DFT results

According to r2SCAN with HSE06 band edges, interstitial hydrogen (H_i) in barium magnesium arsenide BaMg5As4 (P-3m1, no. 164) has a charge-state transition level (−1/+1) referenced to the VBM of 0.55 eV and a charge-state transition level (−1/+1) under the CBM of 0.83 eV.
According to r2SCAN with HSE06 band edges, a germanium-site vacancy (V_Ge) in kesterite Ag2GeSe4Zn (remark: further charges may be stable) has a charge-state transition level (−2/−1) referenced to the VBM of 1.07 eV and a charge-state transition level (−2/−1) under the CBM of 0.19 eV.
At the DFT-HSE06 level, iodine at the tellurium position (I_Te) in α-GaTe (site 4i at 0.04 0 0.33) shows a charge-state transition level (−1/+1) referenced to the VBM of 1.43 eV and a charge-state transition level (−1/+1) under the CBM of 0.26 eV.
At the r2SCAN+rVV10 with HSE06 band edges level, a scandium-site vacancy (V_Sc) in SbScTe3 (Pnma, no. 62) shows a charge-state transition level (−1/+1) referenced to the VBM of 0.29 eV, a charge-state transition level (−1/+1) under the CBM of 0.86 eV, a charge-state transition level (−3/−1) referenced to the VBM of 0.54 eV and a charge-state transition level (−3/−1) under the CBM of 0.61 eV.
At the DFT-HSE06 level, aluminum at the titanium position (Al_Ti) in lithium titanium fluoride LiTiF5 (C2/c, no. 15) (remark: further charges may be stable) shows an acceptor ionization energy (−1/0) of 1.80 eV and a charge-state transition level (−1/0) under the CBM of 4.57 eV.
At the r2SCAN with HSE06 band edges level, interstitial copper (Cu_i) in quartz (O2Si) (P3_221, no. 154) shows a charge-state transition level (+1/+2) referenced to the VBM of 1.34 eV, a charge-state transition level (+1/+2) under the CBM of 6.44 eV, a charge-state transition level (−1/+1) referenced to the VBM of 6.06 eV and a charge-state transition level (−1/+1) under the CBM of 1.72 eV.
According to DD-RSH-CAM, Si on Ga's site in CuGa2AsS2 (I-4m2) has a charge-state transition level (0/+1) referenced to the VBM of 1.44 eV and a donor ionization energy (0/+1) of 0.05 eV.
At the r2SCAN with HSE06 band edges level, nitrogen at the oxygen position (N_O) in yttrium scandium oxide YSc3O6 (P2_1/m, no. 11) (site 2e at 0.92 0.25 0.59) shows an acceptor ionization energy (−1/0) of 1.86 eV and a charge-state transition level (−1/0) under the CBM of 2.40 eV.
According to DFT-HSE06, carbon at the oxygen position (C_O) in 2H-CuInO2 has an acceptor ionization energy (−1/0) of 1.09 eV and a charge-state transition level (−1/0) under the CBM of 0.60 eV.
At the DFT-r2SCAN level, a fluorine–oxygen defect pair (F_C–O_i) in 4H-CSi (remark: at or just beyond a band edge in HSE06) shows an acceptor ionization energy (−1/0) of 2.70 eV.
According to DD-RSH-CAM, Fe on Sn's site in Cu2BeSnS4 (I-42m) has an acceptor ionization energy (−1/0) of 0.62 eV, a charge-state transition level (−1/0) under the CBM of 0.91 eV, a charge-state transition level (−2/−1) referenced to the VBM of 1.50 eV and a charge-state transition level (−2/−1) under the CBM of 0.04 eV.
At the r2SCAN with HSE06 band edges level, a palladium-site vacancy (V_Pd) in rubidium palladium hydride Rb3PdH5 (P4/mbm, no. 127) shows a charge-state transition level (+1/+2) referenced to the VBM of 1.88 eV, a charge-state transition level (+1/+2) under the CBM of 1.92 eV, a charge-state transition level (0/+1) referenced to the VBM of 1.93 eV, a donor ionization energy (0/+1) of 1.87 eV, a charge-state transition level (−2/0) referenced to the VBM of 3.35 eV and a charge-state transition level (−2/0) under the CBM of 0.45 eV.
According to r2SCAN with HSE06 band edges, Ce on Zn's site in ilmenite-type ZnTiO3 (R-3) has a charge-state transition level (+1/+2) referenced to the VBM of 2.93 eV, a charge-state transition level (+1/+2) under the CBM of 1.84 eV, a charge-state transition level (0/+1) referenced to the VBM of 4.56 eV and a donor ionization energy (0/+1) of 0.21 eV.
According to DD-RSH-CAM, silicon at the boron position (Si_B) in high-temperature BLaO3 has a charge-state transition level (−1/+1) referenced to the VBM of 5.17 eV and a charge-state transition level (−1/+1) under the CBM of 2.95 eV.
At the DFT-r2SCAN level, a boron–sodium defect pair (B_Mg–Na_Mg) in magnesium oxide MgO (Fm-3m, no. 225) shows an acceptor ionization energy (−1/0) of 5.40 eV and a charge-state transition level (−2/−1) referenced to the VBM of 5.66 eV.
According to PBE0, an aluminum–magnesium defect pair (Al_Hf–Mg_Hf) in monoclinic HfO2 (P2_1/c, no. 14) (remark: the host may rearrange around Al_Hf–Mg_Hf(0); the host may rearrange around Al_Hf–Mg_Hf(-1)) has an acceptor ionization energy (−1/0) of 1.23 eV.
According to DFT-HSE06, nickel at the barium position (Ni_Ba) in B8 BaO has a charge-state transition level (0/+1) referenced to the VBM of 0.76 eV, a donor ionization energy (0/+1) of 3.04 eV, an acceptor ionization energy (−1/0) of 2.23 eV and a charge-state transition level (−1/0) under the CBM of 1.57 eV.
At the DD-RSH-CAM level, Te on Sb's site in Ca5Al2Sb6 (Pbam) (site 4h at 0.16 0.09 0.5) (remark: further charges may be stable) shows a charge-state transition level (0/+1) referenced to the VBM of 0.60 eV and a donor ionization energy (0/+1) of 0.02 eV.
At the DFT-HSE06 level, a zinc-site vacancy (V_Zn) in CdSeTe4Zn4 (Imm2, no. 44) (site 4d at 0 0.4 0.03) (remark: further charges may be stable) shows a charge-state transition level (−2/−1) referenced to the VBM of 0.56 eV and a charge-state transition level (−2/−1) under the CBM of 1.47 eV.
According to DD-RSH-CAM, an oxygen self-interstitial (O_i) in O4PSb (P2_1/m, no. 11) has a charge-state transition level (0/+2) referenced to the VBM of 1.49 eV and a charge-state transition level (0/+2) under the CBM of 5.38 eV.
According to DFT-HSE06, Be on Ga's site next to Mg on Ga's site in beta-Ga2O3 (C2/m) has an acceptor ionization energy (−1/0) of 1.44 eV, a charge-state transition level (−1/0) under the CBM of 2.75 eV, a charge-state transition level (−2/−1) referenced to the VBM of 1.62 eV and a charge-state transition level (−2/−1) under the CBM of 2.57 eV.
At the r2SCAN with HSE06 band edges level, interstitial hydrogen (H_i) in niobium iridium gallium antimonide Nb2Ir2GaSb (I-42d, no. 122) shows a charge-state transition level (0/+1) referenced to the VBM of 0.97 eV and a donor ionization energy (0/+1) of 0.01 eV.
At the DFT-HSE06 level, a hydrogen self-interstitial (H_i) in BaCl2·H2O (Pnma, no. 62) shows a charge-state transition level (−1/+1) referenced to the VBM of 3.62 eV and a charge-state transition level (−1/+1) under the CBM of 3.00 eV.
According to r2SCAN+rVV10 with HSE06 band edges, barium at the cesium position (Ba_Cs) in Br7Cs2Ge2Rb (C2/m, no. 12) (remark: further charges may be stable) has a charge-state transition level (0/+1) referenced to the VBM of 1.43 eV and a donor ionization energy (0/+1) of 0.34 eV.